DFT results

DFT-r2SCAN predicts that rutile GeO₂ in P4₂/mnm (+1.5% shear strain between [001] and [100]) has an E_strain of 1.044 meV atom⁻¹ and a shear stress of 2.386 GPa. N12 gives chalcopyrite AgGaS₂ in I4̄2d (+0.75% uniaxial strain along [001]) an E_strain of 0.105 meV atom⁻¹ and a tension-positive uniaxial stress of 0.286 GPa. PET-OMat-S+D3(BJ) (machine-learned potential) gives Ga₃Al₂PAs₄ in R3m (-2.4% uniaxial strain along [11-20], other dimensions held) an E_strain of 5.629 meV atom⁻¹ and a tension-positive uniaxial stress of -3.425 GPa. rigid-ion Morse (force field) gives Mg₃Zn₄O₇ in R3m (+3% biaxial strain in the (0001) plane) an E_strain of 15.08 meV atom⁻¹ and a mean in-plane stress σ∥ (positive = tensile) of 6.622 GPa.